Calculated properties

r2SCAN+rVV10 predicts that the (110) CsCl-type CsI surface [Pm-3m] (outermost layer CsI, subsurface CsI, from the bulk band edges) has an electron affinity of 0.93 eV. In experiments on CsI (Pm-3m), the electron affinity is 0.1 eV.
r2SCAN+U gives the (001) Sr2FeUO6 surface [P2_1/c] (outermost layer a half layer of Sr2O2, subsurface 2 O, from the bulk band edges) an electron affinity of 1.65 eV.
DFT-HSE06 predicts that the (110) double perovskite Ba2GdNbO6 surface [I4/m] (outermost layer O, subsurface 2 Ba, from the bulk band edges) has an electron affinity of 0.30 eV.
DFT-HSE06 predicts that the (11-2) α-Zn3(PO4)2 surface (outermost layer Zn, subsurface ZnO2, from the bulk band edges) has an electron affinity of 3.04 eV.
DFT-HSE06 gives the (011) facet of wilhelmkleinite (ZnFe2(AsO4)2(OH)2) (outermost layer O, subsurface a half layer of Zn and OH, from the bulk band edges) an electron affinity of 4.70 eV.
DFT-HSE06 gives the (10-1) Sn2O3 surface [C2/m] (outermost layer O, subsurface SnO, from the bulk band edges) an electron affinity of 3.64 eV.
DFT-HSE06 gives the (10-2) CuTi2O2(PO4)2 surface [P2_1/c] (outermost layer O, subsurface O and Ti, from the bulk band edges) an electron affinity of 4.51 eV.
DFT-HSE06 predicts that the (101) LaPS surface [Pnma] (outermost layer La, subsurface LaS, from the bulk band edges) has an electron affinity of 3.09 eV.
DFT-HSE06 gives the (110) Li2O surface [Fm-3m] (outermost layer Li2O, subsurface Li2O, from the bulk band edges) an electron affinity of -0.80 eV.
DFT-r2SCAN predicts that the (213) PrPS4 surface [I4_1/acd] (outermost layer S (out of PS), subsurface 2 S (out of Pr2S2), S (out of 3 S), 2 S (out of 3 S), 2 Pr (out of Pr2S2), P (out of PS) and P3S3, from the bulk band edges) (remark: 4f levels left out) has an electron affinity of 4.03 eV.
DFT-r2SCAN gives the (0001) facet of Dy2O2(CN2) [P-3m1] (outermost layer O, subsurface Dy, from the bulk band edges) (remark: 4f levels left out) an electron affinity of 1.89 eV.
DFT-HSE06 predicts that the (010) Na2Ir(OH)6 surface [P-1] (outermost layer H, subsurface O, from the bulk band edges) has an electron affinity of 2.72 eV.